First-principles data

Compound & Space group & System & observed & Functional & Remark & net magnetic moment μ [μ_B/atom] \\
\hline
HfV$_5$Nb$_2$Co$_4$ & I4/mmm, no. 139 & - & - & PBEsol & - & 0.44 \\
V$_2$Pd$_5$ & C2/c, no. 15 & (100) slab, 12.1 Å thick film & - & PBEsol & - & 0.27 \\
Cs$_2$NaMnH$_6$ & P$\bar{3}$m1, no. 164 & (11$\bar{2}$0) slab, 12.4 Å thick film & - & PBEsol & - & 0.20 \\
Fe$_2$NiPt & P4/mmm, no. 123 & - & - & r2SCAN & - & 1.78 \\
Mn$_2$PtCu & F222, no. 22 & - & - & vdW-DF & not the ground state & 1.97 \\
UAs & Fm-3m & (001) surface, 17.1 Å film & - & rVV10 & - & 1.20 \\
Hg2CuTi-type Mn$_2$CoGe & - & (110) slab, 4.0 Å thick film & - & r2SCAN & doubtful: the run may have ended in a false, metastable or unconverged electronic or spin state & 2.24 \\
iron indium selenide & I$\bar{4}$2m, no. 121 & (101) slab, 5.1 Å thick film & - & r2SCAN+rVV10 & - & 0.57 \\
Co3PtPd & R3m & (11-20) surface, 6.6 Å film & - & r2SCAN & - & 1.34 \\
Ni$_3$Fe & P4/mmm, no. 123 & - & Ni3Fe (Cu3Au type, Pm-3m): saturation moment per atom 1.2 μB (ordered, approximate) & HSE12s & - & 1.45 \\
vanadium(III) chloride & C2/m, no. 12 & freestanding sheet, 2 layers thick & - & rVV10 & - & 0.50 \\
FeCuAl & P4/nmm, no. 129 & (100) slab, 4.4 Å thick film & - & HSE06 & - & 1.02 \\
FeCo$_2$Ni & R3m, no. 160 & - & - & BEEF-vdW & - & 1.60 \\
V2IrC & - & (11-20) film, about 7 Å thick (on the ordered crystal's own axes), with Co for the outermost Ir & - & PBEsol & - & 0.05 \\
LaCu2F6 & C2/m & (110) surface, 11.1 Å film & - & r2SCAN+D4 & - & 0.11 \\
scheelite-type gadolinium vanadate & - & (001) slab, 5.6 Å thick film & - & BEEF-vdW & - & 1.17 \\
CaCo$_2$Sn$_2$ & I4/mmm, no. 139 & (100) slab, 8.3 Å thick film & - & vdW-DF-cx+SOC & - & 0.44 \\
RbGdO$_2$ & R$\bar{3}$m, no. 166 & (11$\bar{2}$0) slab, 5.3 Å thick film & - & PBEsol+SOC & - & 1.74 \\
Ce$_2$Pd$_2$Cd & - & (100) thin film, t ≈ 12 Å, outermost Ce atoms replaced with La & - & PBEsol & - & 0.12 \\
CoNi3Cu4 & Fmm2 & - & - & r2SCAN & - & 0.43 \\
FeCr$_2$Se$_4$ & C2/m, no. 12 & - & - & LDA & - & 1.33 \\
BiMnSe$_3$ & P2$_1$/m, no. 11 & (010) slab, 12.7 Å thick film & - & HSE06 & - & 0.69 \\
Cu$_2$MoO$_5$ & C2/m, no. 12 & - & - & r2SCAN & doubtful & 0.25 \\
MgMnF$_4$ & C2/c, no. 15 & (010) slab, 10.8 Å thick film & - & r2SCAN & - & 0.83 \\